Computed values

When Ba2PdZn4Si3 (P-4m2) is calculated with r2SCAN, the (ρλ)_max (worst transport axis) is 86.4 ×10⁻¹⁶ Ω m².